At the r2SCAN level, SnO2 (P42/mnm) doped on the Sn site at an atomic ratio W/(W+Sn) of 6.25% (1.7×10²¹ cm⁻³) (neutral dopants on a regular lattice, r2SCAN cell of the dopant-free crystal, SOC off) (remark: not checked against measurements; dopant states pin the Fermi level, so the carrier count is an estimate) shows a dopant scattering potential for electrons (rms matrix element times cell volume, between states 0.82 Å⁻¹ apart and 1.90 eV from the band edge) of 57 eV Å³.
At the TASK on r²SCAN geometries level, In2O3 (Ia-3) with Ti on 3.12% of the In sites (9.5×10²⁰ cm⁻³) (periodic array of neutral dopants, site beside 6 O, at the undoped r2SCAN lattice, site symmetry 2, no spin-orbit coupling) (remark: not checked against measurements; another form is close in energy, and other methods may prefer it) shows a dopant scattering potential for electrons (rms matrix element times cell volume, between states 0.62 Å⁻¹ apart and 1.21 eV from the band edge) of 45 eV Å³.
At the TASK on r²SCAN geometries level, β-phase Ga2O3 (C2/m) doped on Ga sites to Hf/(Hf + Ga) = 1.67 at.% (6.3×10²⁰ Hf atoms/cm³) (periodically repeated neutral dopants, site with 6 O neighbors, r2SCAN lattice constants of the pristine host, no SOC) (remark: not checked against measurements) shows a dopant scattering potential for electrons (rms matrix element times cell volume, between states 0.56 Å⁻¹ apart and 0.92 eV from the band edge) of 12 eV Å³.
According to r2SCAN, 3C-SiC (F-43m) with P on 3.7% of the C sites (1.8×10²¹ cm⁻³) (periodic array of neutral dopants, at the undoped r2SCAN lattice, no spin-orbit coupling) (remark: not checked against measurements) has a dopant scattering potential for electrons (rms matrix element times cell volume, between states 0.96 Å⁻¹ apart and 0.89 eV from the band edge) of 43 eV Å³.
According to r2SCAN, 3C-SiC (F-43m) with As on 3.7% of the C sites (1.8×10²¹ cm⁻³) (periodic array of neutral dopants, at the undoped r2SCAN lattice, no spin-orbit coupling) (remark: not checked against measurements) has a dopant scattering potential for electrons (rms matrix element times cell volume, between states 0.96 Å⁻¹ apart and 0.89 eV from the band edge) of 71 eV Å³.
At the r2SCAN level, β-Ga2O3 (C2/m) with Mo on 8.33% of the Ga sites (3.2×10²¹ cm⁻³) (periodic array of neutral dopants, site beside 6 O, at the undoped r2SCAN lattice, no spin-orbit coupling) (remark: not checked against measurements) shows a dopant scattering potential for electrons (rms matrix element times cell volume, between states 0.87 Å⁻¹ apart and 1.74 eV from the band edge) of 23 eV Å³.
At the TASK on r²SCAN geometries level, germanium-doped 4H-SiC (P6_3mc) with [Ge_C] = 3.8×10²⁰ cm⁻³ (0.781% of that sublattice) (neutral dopant in a periodic supercell, quasi-cubic site with 4 Si neighbors, undoped r2SCAN lattice parameters, 3m site symmetry, without SOC) (remark: not checked against measurements; another form is close in energy, and other methods may prefer it) shows a dopant scattering potential for electrons (rms matrix element times cell volume, between states 1.18 Å⁻¹ apart and 0.00 eV from the band edge) of 15 eV Å³.
At the r2SCAN level, heavily calcium-doped ZnO (P63mc, 6.25% of the zinc replaced, 2.6×10²¹ dopant atoms/cm³) (neutral dopants on a regular lattice, r2SCAN cell of the dopant-free crystal, SOC off) (remark: not checked against measurements) shows a dopant scattering potential for electrons (rms matrix element times cell volume, between states 0.60 Å⁻¹ apart and 1.05 eV from the band edge) of 38 eV Å³.
According to TASK on r²SCAN geometries, InGaZnO4 (R3m) with Y on 25% of the Zn sites (3.1×10²¹ cm⁻³) (crystal with Ga and Zn in separate layers, periodic array of neutral dopants, at the undoped r2SCAN lattice, no spin-orbit coupling) (remark: not checked against measurements) has a dopant scattering potential for electrons (rms matrix element times cell volume, between states 1.12 Å⁻¹ apart and 2.69 eV from the band edge) of 33 eV Å³.
At the r2SCAN level, β-Ga2O3 (C2/m) with Zr on 2.5% of the Ga sites (9.5×10²⁰ cm⁻³) (periodic array of neutral dopants, site beside 6 O, at the undoped r2SCAN lattice, no spin-orbit coupling) (remark: not checked against measurements) shows a dopant scattering potential for electrons (rms matrix element times cell volume, between states 0.67 Å⁻¹ apart and 1.19 eV from the band edge) of 18 eV Å³.
At the r2SCAN level, InP (F-43m) with Se on 3.12% of the P sites (6.1×10²⁰ cm⁻³) (periodic array of neutral dopants, at the undoped r2SCAN+rVV10 lattice, no spin-orbit coupling) (remark: not checked against measurements) shows a dopant scattering potential for electrons (rms matrix element times cell volume, between states 0.93 Å⁻¹ apart and 0.90 eV from the band edge) of 52 eV Å³.
At the LAK on r²SCAN geometries level, In2O3 (Ia-3) with Lu on 3.12% of the In sites (9.5×10²⁰ cm⁻³) (periodic array of neutral dopants, site beside 6 O, at the undoped r2SCAN lattice, site symmetry 2, no spin-orbit coupling) (remark: not checked against measurements; another form is close in energy, and other methods may prefer it) shows a dopant scattering potential for electrons (rms matrix element times cell volume, between states 0.62 Å⁻¹ apart and 1.21 eV from the band edge) of 44 eV Å³.
At the TASK on r²SCAN geometries level, β-phase Ga2O3 (C2/m) doped on Ga sites to W/(W + Ga) = 1.67 at.% (6.3×10²⁰ W atoms/cm³) (periodically repeated neutral dopants, site with 6 O neighbors and point symmetry m, r2SCAN lattice constants of the pristine host, no SOC) (remark: not checked against measurements) shows a dopant scattering potential for electrons (rms matrix element times cell volume, between states 0.56 Å⁻¹ apart and 0.92 eV from the band edge) of 40 eV Å³.
According to r2SCAN, SiGe (F-43m) with Bi on 1.56% of the Ge sites (3.7×10²⁰ cm⁻³) (ordered alloy, periodic array of neutral dopants, at the undoped r2SCAN lattice, no spin-orbit coupling) (remark: not checked against measurements) has a dopant scattering potential for electrons (rms matrix element times cell volume, between states 0.57 Å⁻¹ apart and 0.04 eV from the band edge) of 30 eV Å³.
According to r2SCAN, As-substituted 4H-SiC (P63mc, 2.78% of Si atoms replaced, dopant density 1.3×10²¹ cm⁻³) (neutral dopant in a periodic supercell, quasi-cubic site with 4 C neighbors, undoped r2SCAN lattice parameters, 3m site symmetry, without SOC) (remark: not checked against measurements; another form is close in energy, and other methods may prefer it) has a dopant scattering potential for electrons (rms matrix element times cell volume, between states 0.79 Å⁻¹ apart and 0.40 eV from the band edge) of 23 eV Å³.
At the HSE06 on r²SCAN geometries level, heavily silicon-doped ZnO (P63mc, 6.25% of the zinc replaced, 2.6×10²¹ dopant atoms/cm³) (neutral dopants on a regular lattice, r2SCAN cell of the dopant-free crystal, SOC off) (remark: not checked against measurements) shows a dopant scattering potential for electrons (rms matrix element times cell volume, between states 0.60 Å⁻¹ apart and 1.05 eV from the band edge) of 86 eV Å³.
At the HSE06 on r²SCAN geometries level, In2O3 (Ia-3) with Zr on 3.12% of the In sites (9.5×10²⁰ cm⁻³) (periodic array of neutral dopants, site beside 6 O, at the undoped r2SCAN lattice, site symmetry 2, no spin-orbit coupling) (remark: not checked against measurements; another form is close in energy, and other methods may prefer it) shows a dopant scattering potential for electrons (rms matrix element times cell volume, between states 0.62 Å⁻¹ apart and 1.21 eV from the band edge) of 43 eV Å³.
According to r2SCAN, Sb-doped Si3Ge (P-4m2, 0.694% of Si sites substituted, 2.5×10²⁰ cm⁻³) (ordered alloy, periodic array of neutral dopants, site beside 2 Si and 2 Ge, at the undoped r2SCAN lattice, site symmetry mm2, no spin-orbit coupling) (remark: not checked against measurements; another form is close in energy, and other methods may prefer it) has a dopant scattering potential for electrons (rms matrix element times cell volume, between states 0.38 Å⁻¹ apart and 0.18 eV from the band edge) of 5 eV Å³.
According to r2SCAN, zinc-blende SiC (3C, F-43m) with 6.25% Te substitution on the C sublattice (3.0×10²¹ dopants/cm³) (neutral dopants on a regular lattice, r2SCAN cell of the dopant-free crystal, SOC off) (remark: not checked against measurements) has a dopant scattering potential for electrons (rms matrix element times cell volume, between states 1.44 Å⁻¹ apart and 0.00 eV from the band edge) of 180 eV Å³.
At the LAK on r²SCAN geometries level, heavily germanium-doped ZnO (P63mc, 2.78% of the zinc replaced, 1.2×10²¹ dopant atoms/cm³) (neutral dopants on a regular lattice, r2SCAN cell of the dopant-free crystal, SOC off) (remark: not checked against measurements) shows a dopant scattering potential for electrons (rms matrix element times cell volume, between states 0.60 Å⁻¹ apart and 1.05 eV from the band edge) of 110 eV Å³.
According to r2SCAN, Fd-3m Ge with [Si_Ge] = 1.4×10²¹ cm⁻³ (3.12% of lattice sites) (regularly spaced neutral dopants, constrained to the pristine r2SCAN cell, no SO coupling, CBM assigned to the L point) (remark: not checked against measurements) has a dopant scattering potential for electrons (rms matrix element times cell volume, between states 1.11 Å⁻¹ apart and 0.03 eV from the band edge) of 20 eV Å³.
At the HSE06 on r²SCAN geometries level, Fd-3m Ge with [Te_Ge] = 1.4×10²¹ cm⁻³ (3.12% of lattice sites) (regularly spaced neutral dopants, constrained to the pristine r2SCAN cell, no SO coupling, CBM assigned to the L point) (remark: not checked against measurements) shows a dopant scattering potential for electrons (rms matrix element times cell volume, between states 1.11 Å⁻¹ apart and 0.03 eV from the band edge) of 81 eV Å³.
At the TASK on r²SCAN geometries level, F-doped InGaZnO4 (R3m, 1.56% of O sites, 7.7×10²⁰ cm⁻³) (crystal with Ga and Zn in separate layers, periodic array of neutral dopants, site beside 1 Ga and 3 Zn, at the undoped r2SCAN lattice, site symmetry 3m, no spin-orbit coupling) (remark: not checked against measurements; another form is close in energy, and other methods may prefer it) shows a dopant scattering potential for electrons (rms matrix element times cell volume, between states 0.60 Å⁻¹ apart and 1.09 eV from the band edge) of 17 eV Å³.
At the r2SCAN level, heavily fluorine-doped β-Ga2O3 (C2/m) with dopants occupying 5.56% of the oxygen sites (3.2×10²¹ atoms/cm³) (neutral dopant in a periodic supercell, site coordinated by 3 Ga (1 tetrahedral), undoped r2SCAN lattice parameters, Cs site symmetry, without SOC) (remark: not checked against measurements; another form is close in energy, and other methods may prefer it) shows a dopant scattering potential for electrons (rms matrix element times cell volume, between states 0.87 Å⁻¹ apart and 1.74 eV from the band edge) of 40 eV Å³.
At the r2SCAN level, SiGe (F-43m) with Sn on 3.7% of the Si sites (8.7×10²⁰ cm⁻³) (ordered alloy, periodic array of neutral dopants, at the undoped r2SCAN lattice, no spin-orbit coupling) (remark: not checked against measurements) shows a dopant scattering potential for electrons (rms matrix element times cell volume, between states 1.07 Å⁻¹ apart and 0.12 eV from the band edge) of 9 eV Å³.
According to TASK on r²SCAN geometries, Al-doped InGaZnO4 (R3m, 4% of In sites, 4.9×10²⁰ cm⁻³) (periodically doped crystal, Ga and Zn segregated by layer, neutral dopants, cell held at the pristine r2SCAN size and shape, no spin-orbit interaction) (remark: not checked against measurements) has a dopant scattering potential for electrons (rms matrix element times cell volume, between states 0.50 Å⁻¹ apart and 0.80 eV from the band edge) of 38 eV Å³.
According to HSE06 on r²SCAN geometries, InAs:Te (F-43m, [Te] = 1.1×10²¹ cm⁻³, 6.25% of the As sublattice) (without spin-orbit coupling, r2SCAN+rVV10 cell size and shape kept as before doping, periodically spaced neutral dopants) (remark: not checked against measurements) has a dopant scattering potential for electrons (rms matrix element times cell volume, between states 1.03 Å⁻¹ apart and 1.19 eV from the band edge) of 16 eV Å³.
At the r2SCAN level, InGaZnO4 (R3m) with H on 2.78% of the O sites (1.4×10²¹ cm⁻³) (crystal with Ga and Zn in separate layers, periodic array of neutral dopants, site beside 1 Ga and 3 Zn, at the undoped r2SCAN lattice, site symmetry m, no spin-orbit coupling) (remark: not checked against measurements) shows a dopant scattering potential for electrons (rms matrix element times cell volume, between states 0.73 Å⁻¹ apart and 1.51 eV from the band edge) of 120 eV Å³.
According to TASK on r²SCAN geometries, Sn-doped InGaZnO4 (R3m, 6.25% of In sites, 7.7×10²⁰ cm⁻³) (periodically doped crystal, Ga and Zn segregated by layer, neutral dopants, cell held at the pristine r2SCAN size and shape, no spin-orbit interaction) (remark: not checked against measurements) has a dopant scattering potential for electrons (rms matrix element times cell volume, between states 0.60 Å⁻¹ apart and 1.09 eV from the band edge) of 67 eV Å³.
At the LAK on r²SCAN+rVV10 geometries level, 2H-WS2 (P63/mmc) with a substitutional Br_S density of 7.7×10²⁰ cm⁻³ (2.08% of the S sublattice) (layered bulk, periodic dopants (q = 0), undoped r2SCAN+rVV10 cell, w/o SOC) (remark: not checked against measurements; its carriers are neither clearly free nor bound) shows a dopant scattering potential for electrons (rms matrix element times cell volume, between states 0.66 Å⁻¹ apart and 0.00 eV from the band edge) of 54 eV Å³.
According to LAK on r²SCAN geometries, Al-doped ZnO (P63mc, 1.39% of Zn sites substituted, 5.9×10²⁰ cm⁻³) (neutral dopants on a regular lattice, r2SCAN cell of the dopant-free crystal, SOC off) (remark: not checked against measurements) has a dopant scattering potential for electrons (rms matrix element times cell volume, between states 0.40 Å⁻¹ apart and 0.54 eV from the band edge) of 45 eV Å³.
At the HSE06 on r²SCAN geometries level, GaAs:Al (F-43m, [Al] = 1.4×10²¹ cm⁻³, 6.25% of the Ga sublattice) (neutral dopants on a regular lattice, r2SCAN cell of the dopant-free crystal, SOC off) (remark: not checked against measurements) shows a dopant scattering potential for electrons (rms matrix element times cell volume, between states 1.11 Å⁻¹ apart and 0.41 eV from the band edge) of 35 eV Å³.